SnGa2O4 (Ama2); HSE06 hybrid DFT; calculated Eg^dir 4.22 eV